Within TPSS, an ultrathin sheet of indium(II) sulfide (InS) (ΔL/L_0 = +1.5% along the in-plane direction orthogonal to a shortest lattice vector, other dimensions clamped) is found to have a calculated VBM–CBM gap of 2.0 eV.
Within HSEsol, InAlAsSb (space group P3m1) is found to have a calculated VBM–CBM gap of 0.7 eV.
Within DFT (PBEsol), Hf2ZrSi3N8 (space group P1) (+2% biaxial strain in the (010) plane) is found to have a calculated VBM–CBM gap of 2.5 eV.
SnGe₂SiO₈ (space group C2/m) (under biaxial strain of +1% in the (001) plane, other dimensions fixed) was studied in r2SCAN meta-GGA, where its calculated VBM–CBM gap equals 2.4 eV.